{"formula": "O-covered Rh(100) at a coverage of 3.5 O atoms/nm², starting from the clean surface", "case": "reaction 1/2 O2(g) → O(surface), A = 1.15 nm² per surface cell", "xc": "RPBE//r2SCAN+rVV10", "remark": "r2SCAN+rVV10 missed its lab check", "cumulative average reaction energy up to this coverage, starting from zero [eV]": -1.70, "incremental reaction energy, averaged from 0.9 per nm² up to this coverage [eV]": -1.70}
{"formula": "a-HfO2 (6.7 OH/nm²)", "case": "surface Hf atom (bonded to 6 O, and to N of the adsorbate; 3.8 Å below the adsorbate-free surface's top heavy atom) beside intact adsorbed benzotriazole, surface coverage 0.84 nm⁻²", "xc": "r2SCAN+rVV10", "remark": "one small patch, and a learned potential made the glass", "Hf-O bond length (min) [Å]": 2.01, "maximum bond distance r_max(Hf–O) [Å]": 2.27, "r(Hf_surf–N_ads) [Å]": 2.59}
{"formula": "the reaction Al(N(CH3)2)Cl* → AlCl* + N(CH3)2* on Al-terminated Al3Ti(110)", "xc": "harmonic transition-state theory on optB88-vdW//rev-vdW-DF2", "remark": "the same calculation in rev-vdW-DF2 missed its lab check on barriers", "log10 k_fwd (s⁻¹) at 200 °C": 3.3, "log10 k_fwd (s⁻¹) at 300 °C": 5.1, "log10 k_fwd (s⁻¹) at 400 °C": 6.3, "log10 of the reverse rate constant in s⁻¹ at 300 °C, per site at unit coverages": 8.6}
{"formula": "N-transfer step from adsorbed NBN to the Ru(0001) surface, NBN* → BN* + N*", "xc": "optB88-vdW//rev-vdW-DF2", "remark": "the same calculation in rev-vdW-DF2 missed its lab check", "barrier height from the adsorbed reactant to the transition state [eV]": 1.19}
{"formula": "monoclinic ZrO2", "sg": "P21/c", "case": "Fe on the Zr site (FeZr), charge -1, spin 5/2, about C1 symmetry, nucleus: O with 1 Fe at 1.96 Å and 2 Zr at 2.03 to 2.14 Å, 1.96 Å from the atom with the most spin", "xc": "r2SCAN on HSE06 geometries", "¹⁷O quadrupolar coupling constant CQ [MHz]": -1.34, "spin-up minus spin-down electron count in the atom's Voronoi cell [electrons]": 0.158}
{"formula": "amorphous InGaZnO4 of low density (5.24 g/cm³)", "case": "O atom (bonded to 1 In, 2 Ga and 1 Zn; 3.50 Å from the defect) at an O vacancy holding one H (charge +1; as H on metal; the missing O was bonded to 2 In and 1 Zn; nearest metals In at 2.0 Å, In at 2.1 Å, Zn at 2.2 Å, Zn at 3.1 Å and Ga at 3.2 Å)", "xc": "r2SCAN", "remark": "such values missed their lab check; a learned potential made the glass", "¹⁷O C_Q [MHz]": 4.64, "quadrupole asymmetry parameter η": 0.29}
{"formula": "gaseous ZnCl2(PH3)", "case": "name: dichloro(phosphine)zinc", "xc": "ωB97M-V without VV10//ωB97X-D3(BJ)", "electric dipole moment [D]": 5.73}
{"formula": "amorphous Ga-Zn oxide (Ga:Zn = 2:1)", "case": "O atom (bonded to 3 Ga; 2.83 Å from the defect) at interstitial H (charge +1; as a hydroxyl; nearest metals Ga at 2.4 Å, Zn at 2.5 Å, Ga at 2.7 Å, Ga at 2.8 Å and Zn at 2.8 Å)", "xc": "LAK on r2SCAN geometries", "remark": "such values missed their lab check; a learned potential made the glass", "¹⁷O C_Q [MHz]": 4.19}
{"formula": "the gas-phase dissociation Mn(OAc) → Mn + OAc", "xc": "ωB97M-V//ωB97X-D3(BJ)", "remark": "not checked against measurements", "bond dissociation energy D_0 [eV]": 3.56}
{"formula": "Ta2C", "sg": "P-3m1", "case": "Ag on Ta's site", "xc": "PBEsol on r2SCAN geometries", "remark": "not checked against measurements", "solution energy of Ag relative to bulk Ag and bulk Ta [eV]": 3.88}
{"formula": "substitutional N at the O site in a-InGaZnO with In:Ga:Zn = 1:1:2", "xc": "HSE06", "remark": "a learned potential made the glass; not checked against measurements, and a related check on crystals missed; a single hole may be bound too weakly", "standard deviation over sites of the effective correlation energy U [eV]": 0.44}
{"formula": "Mo(110), with half a layer of O in threefold hollows (2×1)", "case": "C atom (bonded to H and 2 C; one of 2 alike) of intact adsorbed thiophene, coverage 0.89 per nm²", "xc": "r2SCAN ΔSCF on r2SCAN+rVV10 geometries", "remark": "its lab check passed, but had no case like this", "C 1s BE (vs. EF, one-point calibration to experiment) [eV]": 284.49}